DFT results

ZnO (No. 186), shear displacement of 1/3[-12-10] across the (10-10) slip plane, between atomic planes 1.86 Å apart, under 2% compressive biaxial strain in the plane
functional: r²SCAN
slip vector magnitude: 3.171 Å

gaseous GaOCl⁺, doublet, cation of: chlorooxogallium
functional: ωB97X-D3(BJ)
harmonic vibrational frequency of mode 1 of 4 (ascending order): 140 cm⁻¹
harmonic vibrational frequency of mode 2 of 4 (ascending order): 145 cm⁻¹
harmonic vibrational frequency of mode 3 of 4 (ascending order): 505 cm⁻¹
harmonic vibrational frequency of mode 4 of 4 (ascending order): 790 cm⁻¹